Calculated properties

| Formula | Space group | Method | Result |
|---|---|---|---|
| Ba2LaTe3 (barium lanthanum telluride) | P-3m1, #164 | r2SCAN+rVV10 | volume 39.3 A^3/atom |
| Mg-Cu-In compound Mg4Cu2In5 | P2/m, #10 | r²SCAN | formation enthalpy -0.11 eV atom⁻¹ |
| C15H14O7 | P2_1, #4 | r2SCAN+rVV10 | 2p-projected electron count per C site in the occupied bands 2.6; occupied C 2p band centre relative to the VBM -4.25 eV; 1s-projected electron count per H site in the occupied bands 0.7; occupied H 1s band centre relative to the VBM -4.59 eV; 2p-projected electron count per O site in the occupied bands 4.4; occupied O 2p band centre relative to the VBM -3.25 eV |
| AgAl3As2Se2 | P-4m2, #115 | r²SCAN | 4d-projected electron count per Ag site in the occupied bands 9.9; occupied Ag 4d band centre relative to the VBM -3.22 eV; 3p-projected electron count per Al site in the occupied bands 1.7; 4s-projected electron count per As site in the occupied bands 1.4; occupied As 4s band centre relative to the VBM -11.05 eV; 4p-projected electron count per As site in the occupied bands 3.9 |
| Sc-Mg-Al compound Sc6MgAl | P4/mmm, #123 | r²SCAN | absorption cross section per unit volume of a small sphere in water from 400 to 700 nm 24 μm²/μm³; absorption cross section per unit volume of a small sphere in water from 700 to 1350 nm 6.0 μm²/μm³ |
| RbHgMnBr5 | C2/c | r2SCAN+U+rVV10 | effective mass of electrons at an angle of 17° to the crystallographic c axis 0.46 m_e; effective mass of electrons along the crystallographic b axis 0.72 m_e; electron mass in a direction 17° away from the perpendicular to the b–c plane 0.80 m_e |
| Hf-Ni-Ir-Ga compound HfNiIrGa | I-4m2, #119 | r²SCAN | Drude plasma energy ħΩ_p 2.09 eV; RMS Fermi velocity 2.67 ×10⁵ m/s; electrical resistivity times electron MFP 34.6 ×10⁻¹⁶ Ω m²; minimum plasma energy ħω_p 1.80 eV; plasma frequency along the direction where it is highest 2.58 eV; ρ0λ along the best axis 23.2 ×10⁻¹⁶ Ω m² |
| CaPdAgGe2 (calcium palladium silver germanide) | I-4m2, #119 | r²SCAN | volume 19.5 A^3/atom |
| CuMoF6 | I4/mmm | r2SCAN+U | volume magnetization μ0M 0.28 T |
| LaYMg14 | P-6m2 | r²SCAN | nearest-neighbour Mg–Mg distance 3.17 angstrom; closest Y–Mg contact distance 3.23 angstrom; closest La–Mg contact distance 3.29 angstrom |
| Y2Pt3Si5 | Ibam | r²SCAN | D(EF) with spin-orbit interaction 0.23 per eV per atom; E_coh with spin-orbit coupling 5.70 eV atom⁻¹ |
| C22H30FeO4 | P-1 | r2SCAN+rVV10 | second-order elastic constant C45 -0.9 GPa; second-order elastic constant C46 -1.5 GPa; second-order elastic constant C56 -1.7 GPa |